Compound  Space group  Method  Electron effective mass [mₑ]
thiogallate-type Hg2GeSe4  -  r2SCAN meta-GGA  0.12
SiN  Pbca  r2SCAN meta-GGA  1.23
Sr2ZnWO6 (strontium zinc tungsten oxide)  No. 87  r2SCAN meta-GGA  2.05
NbO2Cl  No. 11  r2SCAN meta-GGA  0.79
Mn2KAsS  No. 107  r2SCAN meta-GGA  1.37
Mg4P2Te  R-3m  r2SCAN meta-GGA  0.30
SnSe (tin selenide)  No. 11  r2SCAN meta-GGA  0.14
GeIBr  No. 156  r2SCAN+rVV10  0.39
ZnCuGeSi2As5  No. 1  r2SCAN meta-GGA  0.21
Mg3GeSe4  No. 160  r2SCAN+rVV10  0.22
TlSbS2  Cm  r2SCAN meta-GGA  0.22
K4CuCl3 (potassium copper chloride)  No. 221  r2SCAN+rVV10  0.75
Mg3TeO6  No. 146  r2SCAN meta-GGA  0.48
KMnP (potassium manganese phosphide)  No. 129  r2SCAN+rVV10  1.54
FeSe (iron selenide)  No. 129  r2SCAN meta-GGA  2.68
CrSeI  No. 131  r2SCAN meta-GGA  0.17